Crystal & Space group & Case & Theory & Remark & Result \\
\hline
orthorhombic intermetallic LaAgZn2 & Pnma, orthorhombic & (100)-oriented surface, 10.5 Å film & r2SCAN+SOC & doubtful: it includes the strain energy of another functional's geometry & surface energy 1.11 J/m² \\
SiS2 & P21/c & Bi substituting for Si, 1 in 12 & TASK & - & net spin moment of the cell 1 μB; largest spin moment on one atom 0.195 μB \\